DFT results

With TASK on r2SCAN geometries, we obtain for the R3m phase of InGaZnO4 with tungsten impurities occupying 4% of the zinc lattice sites (4.9×10²⁰ per cm³) (layered crystal, Ga and Zn never sharing a layer, neutral dopant supercell, cell not relaxed after doping (undoped r2SCAN lattice), 3m site, no spin-orbit) (remark: not checked against measurements) a theoretical average energy of the spin-majority W d gap state, referenced to the valence-band maximum of 2.12 eV, a theoretical bottom of the majority-spin W d level in the gap, above the valence band edge of 2.11 eV, a theoretical maximum energy of the majority-spin W d-derived gap states above the VBM of 2.12 eV, an occupation of the in-gap W d level in the majority-spin channel of 100 % and a PDOS weight on W of the majority-spin W-d in-gap state of 71 %.